DFT results

* beta-tellurium(VI) oxide, start: r²SCAN: G₀W₀@r2SCAN smallest direct quasiparticle gap from G0W0 on top of r2SCAN 2.96 eV, direct QP gap minus fundamental QP gap (G_0W_0 from r2SCAN) 0.05 eV